{"compound": "fergusonite TbTaO4", "method": "MGGAC", "net magnetization [μB per atom]": 1.00}
{"compound": "Cu7GaAl4", "space_group": "#2", "system": "neutral Ga on the Al site (Ga_Al) (next to 4 Al and 8 Cu), 24-atom simulation cell, with respect to the elemental phases", "method": "PET-MAD-S 1.6 (machine-learned potential)", "ΔEf [eV]": 0.24}
{"compound": "La4Y4Sc(101) surface", "space_group": "#139", "system": "slab thickness = 9.1 Å", "method": "vdW-DF", "surface energy [J m⁻²]": 1.08}
{"compound": "V5W4Ru", "system": "thin (101)-oriented layer, slab thickness ca. 9 Å, Miller indices {510} in the underlying cubic lattice, Nb substitution at the outermost V positions", "method": "HSE06", "computed band gap [eV]": 0.00}
{"compound": "Mg6Se2STe3", "space_group": "#157", "method": "LDA", "remark": "doubtful: it includes the strain energy of another functional's geometry", "formation energy per atom [eV/atom]": -1.05}
{"compound": "Cd2Hg2ZnS5", "space_group": "I-4m2", "system": "(100) surface, 8.1 Å film", "method": "r2SCAN", "computed band gap [eV]": 1.50}
{"compound": "Ga2GeO5(001) surface", "space_group": "#63", "system": "slab thickness = 14.4 Å", "method": "r2SCAN", "surface energy [J m⁻²]": 1.27}
{"compound": "VCu3O6", "space_group": "#36", "method": "PBEsol", "remark": "without LO-TO splitting", "highest-frequency Γ mode without LO–TO splitting [cm^-1]": 916}